According to PBEsol, MnZn12 intermetallic [Im-3] (lattice parameters set to MnAl12 values) has a net magnetization of 0.22 μ_B/atom.
According to r2SCAN, Zn2PN3 [Cmc21] (+2% uniaxial strain along [100], other dimensions held) has a strain energy of 4.375 meV/atom and a σ (uniaxial, tension positive) of 6.625 GPa.
According to PBEsol, Cd4ZnSTe4 [R3m] has an elastic stiffness c13 of 30.80 GPa, an elastic stiffness c33 of 78.12 GPa, an elastic stiffness c44 of 13.59 GPa, a Poisson's ratio (Hill) of 0.343, an isotropic aggregate VP of 3.418 km/s and a speed of sound (shear waves, polycrystal) of 1.672 km/s.
According to PBEsol, Ag2Ga2GeO6 [C2/m] has a volume per atom of 12.6 A^3/atom.
At the PBEsol level, NaAlSe2 (sodium aluminum selenide) [I-42d] shows a wavenumber of the lowest-lying optical phonon at the Brillouin zone centre (negative if imaginary) of 55.75 cm-1, an average electronic part of the relative permittivity of 4.868, a n∞ (orientational average) of 2.206 and a Δn (ne − no) of -0.004.
At the r2SCAN level, Ga2S2Se [Imm2] shows a ΔHf of -0.77 eV atom⁻¹.
At the rVV10 level, RbTaSBr4 [C2] shows a shear modulus (VRH average) of 7.83 GPa, a VRH-averaged elastic modulus E of 20.19 GPa, a Poisson's ratio (Hill) of 0.290, an isotropic aggregate VP of 2.362 km/s and a speed of sound (shear waves, polycrystal) of 1.285 km/s.
According to vdW-DF-cx, Au2Hg2Sc2TeS5 [P1] has a me* of 0.80 m0.